Computed values

Formula, System, Method, Remark, Valence band maximum below the vacuum level [eV]
GeBi2Te4, "sheet, +2% biaxial strain in its plane", DFT-PBEsol, doubtful, 5.35
SnGeSb4Te8, sheet, DFT-HSE06, -, 4.83
CuAlI4, "sheet, biaxial strain ε_∥ = +1%", PBE+D3(BJ), -, 4.78
MoSeTe, sheet, DFT-r2SCAN, doubtful, 4.90